Computed values

compound  symmetry  case  theory  mean atomic volume [Å³ per atom]
PbAlLa₂  Amm2  -  PBEsol  30
InGa3P3Sb  P3m1  -0.8% biaxial strain in the (11-20) plane  optPBE-vdW  24
ZrMo2N  P4/nmm  -  vdW-DF2  15
GaNi₂Pd  P4/mmm  -  TM  12